{"formula": "Hf3SeS5", "sg": "P31m", "xc": "MS2", "mean electron effective mass [electron masses]": 0.55}
{"formula": "Pb2WO5", "sg": "C2/m", "xc": "PBE", "mean electron effective mass [electron masses]": 0.89}
{"formula": "Cd6SeS5", "sg": "P31m", "xc": "LDA", "mean electron effective mass [electron masses]": 0.10}
{"formula": "α-ZrNBr", "case": "freestanding sheet, number of layers: 2", "xc": "PBE+D3(BJ)", "mean electron effective mass [electron masses]": 0.32}
{"formula": "Y2GaN3", "sg": "#146", "xc": "PBE", "mean electron effective mass [electron masses]": 0.33}
{"formula": "Zn2Hg2S3Se", "sg": "Pmm2", "xc": "PBE", "remark": "doubtful: the gap is so narrow that the bands may be inverted", "mean electron effective mass [electron masses]": 0.04}
{"formula": "InGaAl2O6", "sg": "#8", "xc": "PBEsol", "mean electron effective mass [electron masses]": 0.29}
{"formula": "ordered Mg0.5Zn0.5Cl2", "sg": "#12", "xc": "LDA", "mean electron effective mass [electron masses]": 0.41}
{"formula": "BaPbSn2O6", "sg": "#121", "xc": "PBE", "mean electron effective mass [electron masses]": 0.48}
{"formula": "BiSbBr6", "sg": "#5", "xc": "LDA", "mean electron effective mass [electron masses]": 0.57}
{"formula": "La3YAl4O12", "sg": "Im-3m", "xc": "PBE", "mean electron effective mass [electron masses]": 0.53}
{"formula": "Hf2ZrSi3O12", "sg": "#1", "xc": "PBEsol", "mean electron effective mass [electron masses]": 0.58}
{"formula": "Ba4ZrTiSn2O12", "sg": "#139", "xc": "r2SCAN", "remark": "doubtful", "mean electron effective mass [electron masses]": 0.45}
{"formula": "Al2GaBAs4", "sg": "P-42m", "xc": "PBE", "mean electron effective mass [electron masses]": 0.22}
{"formula": "ordered Hg0.6Zn0.4Te", "sg": "#44", "xc": "r2SCAN", "remark": "doubtful: the gap is so narrow that the bands may be inverted", "mean electron effective mass [electron masses]": 0.03}
{"formula": "HfSn3Ge2Si2O16", "sg": "C2", "xc": "mBJ", "mean electron effective mass [electron masses]": 0.37}
{"formula": "Na4MgTe2Cl2", "sg": "I4/mmm", "xc": "PBE", "mean electron effective mass [electron masses]": 0.34}
{"formula": "CsKH2F4", "sg": "#97", "xc": "LDA", "mean electron effective mass [electron masses]": 0.51}
{"formula": "CdSnO3", "sg": "#12", "xc": "PBE", "mean electron effective mass [electron masses]": 0.20}
{"formula": "3R-MoS2", "sg": "#160", "case": "freestanding sheet, 1-layer", "xc": "LDA (VWN)", "mean electron effective mass [electron masses]": 0.46}
{"formula": "Cd4MgHg3S4Se4", "sg": "#156", "xc": "PBE", "mean electron effective mass [electron masses]": 0.05}
{"formula": "Al7InP2As2Sb4", "sg": "#8", "xc": "PBEsol", "mean electron effective mass [electron masses]": 0.20}
{"formula": "W2PN3", "sg": "#8", "xc": "PBEsol", "mean electron effective mass [electron masses]": 0.60}
{"formula": "Mo2SSe2Te", "sg": "#11", "case": "freestanding sheet, number of layers: 2", "xc": "PBE+D3(BJ)", "remark": "doubtful", "mean electron effective mass [electron masses]": 0.68}
{"formula": "SnSi5", "sg": "#44", "xc": "r2SCAN", "remark": "doubtful", "mean electron effective mass [electron masses]": 0.27}
{"formula": "γ-InSe", "sg": "#160", "case": "freestanding sheet, 1-layer", "xc": "PBE+D3(BJ)", "mean electron effective mass [electron masses]": 0.18}
{"formula": "ordered Rb2Se0.5S0.5", "sg": "#123", "xc": "PBEsol", "mean electron effective mass [electron masses]": 0.32}
{"formula": "SnPbZrTiO6", "sg": "#44", "xc": "PBEsol", "remark": "doubtful", "mean electron effective mass [electron masses]": 0.90}
{"formula": "HfSSe", "sg": "#10", "case": "freestanding sheet, number of layers: 3", "xc": "optB88-vdW", "mean electron effective mass [electron masses]": 0.34}
{"formula": "MoTe4Br", "sg": "#2", "case": "freestanding sheet, number of layers: 2", "xc": "LDA", "mean electron effective mass [electron masses]": 0.40}
{"formula": "Hf2SiGeO8", "sg": "#65", "xc": "PBE", "mean electron effective mass [electron masses]": 0.39}
{"formula": "Sn3ZnO4", "sg": "#25", "xc": "r2SCAN+D3(BJ)-ATM", "mean electron effective mass [electron masses]": 0.48}